Computed values

1. β-Si<sub>3</sub>N<sub>4</sub>, C<sub>Si</sub>–O<sub>N</sub> pair, charge 0, spin 1/2, on the N site with 3 Si at a mean 1.73 Å, about Cs symmetry, nucleus: N with 1 C at 1.44 Å and 2 Si at 1.77 Å, 1.44 Å from the atom with the most spin: PBEsol on HSE06 geometries (remark: the sign means little, as η is near 1) ¹⁴N quadrupole coupling constant e²qQ/h -2.67 MHz
2. wurtzite AlN, Ge<sub>N</sub> defect, charge +1, spin 1, about Cs symmetry, nucleus: N with 4 Al at 1.86 to 1.90 Å, 3.05 Å from the atom with the most spin, mean of 2 alike: r²SCAN on HSE06 geometries ¹⁴N quadrupole coupling constant e²qQ/h 0.29 MHz, Voronoi spin population of the atom 0.091 electrons
3. sinoite (Si<sub>2</sub>N<sub>2</sub>O), Al<sub>Si</sub>–H<sub>i</sub> pair, charge -1, spin 1/2, about C1 symmetry, nucleus: N with 2 Si at 1.68 Å and 1 Al at 1.84 Å, 2.46 Å from the atom with the most spin: r²SCAN on HSE06 geometries (remark: this charge is never the stable one; the sign means little, as η is near 1) ¹⁴N quadrupole coupling constant e²qQ/h -1.32 MHz
4. wurtzite GaN (space group P6<sub>3</sub>mc), O<sub>N</sub>–V<sub>Ga</sub> pair, charge 0, spin 1, about Cs symmetry, nucleus: N with 3 Ga at 1.92 to 1.93 Å, with the most spin, mean of 2 alike: r²SCAN on HSE06 geometries (remark: the ground state is unsure) ¹⁴N quadrupole coupling constant e²qQ/h 3.64 MHz, Voronoi spin population of the atom 0.778 electrons